Mo$_3$Pt$_5$ (space group P4/mmm) | r²SCAN | density 17.25 g/cm³ | mean distance to the nearest neighbour 2.728 Å | lattice constant a 2.745 Å | lattice constant c 16.13 Å | mean distance from the Mo site to its 12 nearest neighbours 2.756 Å
Mn$_3$Co$_3$Pt$_2$Ni$_2$ (space group P4mm) | GGA-PBEsol | formation energy 0.0 eV per atom
NiWSb$_2$ (space group P6$_3$/mmc) | HSE | formation energy 0.2 eV per atom
Mn$_2$Ti$_3$GaS$_8$ (space group R-3m) | MACE-MPA-0 (machine-learned potential) (remark: not the ground state) | shear modulus (Hill average) 31.63 GPa | Young's modulus (Hill average) 84.25 GPa | elastic constant C11 125.3 GPa | elastic constant C12 55.75 GPa | elastic constant C13 61.15 GPa | elastic constant C33 149.1 GPa
VPtAl (space group P6$_3$/mmc) | vdW-DF-cx | density of states within about 0.2 eV of the Fermi level 1.078 states/eV per atom | largest spin moment on one atom 0.001 μB
Pd$_2$PtFe$_5$ (space group Cmmm) | GGA-PBEsol | volume 13 Å³ per atom
MnAs$_2$Se$_2$ (space group P-3m1) | rMS-RPBEl (remark: doubtful) | spin polarisation near the Fermi level -21.40 %
A15 V$_3$Co, +2% biaxial strain in the (110) plane, other dimensions held | HISS | density of states within about 0.2 eV of the Fermi level 0.264 states/eV per atom | energy relative to the unstrained cell 16.91 meV/atom | mean in-plane stress, positive in tension 10.80 GPa
Mn$_3$Fe$_4$ (space group I4/mmm) | MEAM (force field) | elastic constant C44 100.1 GPa | Poisson's ratio (Hill average) 0.302 | longitudinal speed of sound in a polycrystal 5.619 km/s | transverse speed of sound in a polycrystal 2.994 km/s | elastic Debye temperature 435.0 K
C6H10S2 (space group P21/c) | HSE06+D3 | electron effective mass 0.82 electron masses
SrCd$_5$Bi$_4$ (space group P-3m1), +1% uniaxial strain along [11-20], other dimensions held | GGA-PBEsol | calculated band gap 0.0 eV
CSn4 (space group I41/amd) | r²SCAN | calculated band gap 0.0 eV
CoCuAl$_2$ (space group I4/mmm) | DFT-LDA | density of states within about 0.2 eV of the Fermi level 0.484 states/eV per atom
Ni3Co4Ga (space group P4/mmm) | GGA-PBEsol | density of states within about 0.2 eV of the Fermi level 1.235 states/eV per atom | spin polarisation near the Fermi level -64.67 % | largest spin moment on one atom 1.520 μB | magnetocrystalline anisotropy (positive for an easy axis) 0.119 meV/atom | magnetocrystalline anisotropy per volume (positive for an easy axis) 1.777 MJ/m³ | orbital moment of the most magnetic element 0.082 μB
LaAg$_5$Se$_4$ (space group C2/m), on the lattice of LaAg5S4 | r²SCAN | calculated band gap 0.2 eV
Ca$_2$Ti$_2$O$_5$ (space group Pmmm) | PBEsol+DMFT | largest lasting moment of a d shell in the paramagnet 0.272 μB | largest instantaneous moment of a d shell 1.311 μB | mass enhancement of the quasiparticles 1.424